## GeSb2Te4 in R-3m, Ge(Sb) (q = 0), 28-atom supercell
GGA-PBEsol results
density of states within about 0.4 eV of the Fermi level: 0.437 states/eV per atom

## HgSn2Pb2S5 in Cm, (010) facet, film thickness 8.3 Å
HISS+SOC results
remark: doubtful: it includes the strain energy of another functional's geometry
surface energy: 0.07 J/m²

## ZrNbSi4 in F222
optB88-vdW results
density of states within about 0.4 eV of the Fermi level: 0.261 states/eV per atom

## NbZr3N3 in Cmcm
BEEF-vdW results
density of states within about 0.4 eV of the Fermi level: 0.476 states/eV per atom

## YZrAs in P4/nmm, (100) surface, 8.1 Å film
vdW-DF-cx results
density of states within about 0.2 eV of the Fermi level: 1.210 states/eV per atom

## NbPt in Pmma, (100) surface, 11.5 Å film
r²SCAN results
surface energy: 2.29 J/m²

## 6R-TaSe2, Au(Ta) (site 1 of 2), sublattice concentration 1/8
r2SCAN+D3(BJ) results
density of states within about 0.4 eV of the Fermi level: 0.511 states/eV per atom

## Ga3In3Sc2N8 in Cm, V(N) (q = 0) (site 8 of 8), 32-atom supercell, elemental reference states
optB88-vdW results
remark: doubtful: it includes the strain energy of another functional's geometry
formation energy: 2.81 eV

## Zr6B2CS3 in C2/m
r2SCAN+SOC results
remark: doubtful: it includes the strain energy of another functional's geometry
formation energy: -1.42 eV per atom

## MnTi2Zr in P4/mmm, (110) facet, film thickness 4.2 Å
LDA results
remark: doubtful: it includes the strain energy of another functional's geometry
surface energy: 1.98 J/m²

## SiO2 in I-42d, Fe substituting for Si, 25% Fe
r²SCAN results
remark: doubtful: the cells may differ in a second way, such as a distortion that only some of them made, so their differences needn't come from the stated change
largest spin moment on one atom: 3.245 μB

## Sc3Pd2Zn3 in P-62m
r²SCAN results
density of states within about 0.2 eV of the Fermi level: 0.593 states/eV per atom

## Nb2C in P-3m1, Mn(Nb), sublattice concentration 1/18
GGA-PBEsol results
density of states within about 0.4 eV of the Fermi level: 0.510 states/eV per atom
spin polarisation near the Fermi level: -1.23 %
largest spin moment on one atom: 1.386 μB

## LiNaC2N2 in Pmc21
GGA-PBEsol results
remark: doubtful: the cell and its end members may not have kept one structure
energy of mixing from LiCN and NaCN in the Pnma structure: 8.305 meV/atom

## Zn2Ag5Ca2 in P4/mmm, Ga(Zn), sublattice concentration 1/8
GGA-PBEsol results
density of states within about 0.4 eV of the Fermi level: 0.384 states/eV per atom

## Fe3Al5 in P4/mmm, (110) surface, 10.4 Å film
r²SCAN results
remark: doubtful
surface energy: 1.69 J/m²

## Cu3Au-type Ir3Ti, (111) facet, film thickness 11.1 Å
r2SCAN+rVV10 results
work function: 5.15 eV

## AlZn2Te4 in P-42m, Cd(Al), sublattice concentration 1/4
SCAN+rVV10 results
density of states within about 0.4 eV of the Fermi level: 0.585 states/eV per atom

## Sn2AuPd8 in P-1, In(Sn), sublattice concentration 1/6
r²SCAN results
substitution energy: -0.07 eV

## Sn2Al3RhLa3 in P31m, Ge(Sn), sublattice concentration 1/6
r²SCAN results
density of states within about 0.4 eV of the Fermi level: 0.426 states/eV per atom

## AgAu5 in P-6m2, Pt(Ag), sublattice concentration 1/4
r²SCAN results
substitution energy: 0.17 eV

## Pd10Mn in C2/m, (001) facet, film thickness 17.7 Å
GAM results
work function: 4.62 eV

## TlBr2I in P63/mmc, S(I), sublattice concentration 1/8
HSE12s results
remark: doubtful: differences from other cells or methods may come from unequal k-meshes, smearings or other settings
theoretical widest gap near the Fermi level: 1.719 eV
theoretical gap between filled and empty levels: 1.719 eV

## Au4Ca5Ge in P4/mmm
GGA-PBEsol results
volume: 22.8 Å³ per atom